Calculated properties

With HISS, we obtain for a near-interface Si dangling bond with three O neighbours in SiO2/Si(001) (model 3) (3.6 Å into the amorphous SiO2 from interface 2, total charge 0, reaction: Si• + H2S → Si-SH + H) (remark: one path at one site in one model; not checked against measurements) an energy of the initial state relative to the neutral dangling bond alone and H2S in the gas of 0.06 eV, an energy of the transition state relative to the neutral dangling bond alone and H2S in the gas of 0.27 eV and an energy of the final state relative to the neutral dangling bond alone and H2S in the gas of 0.07 eV.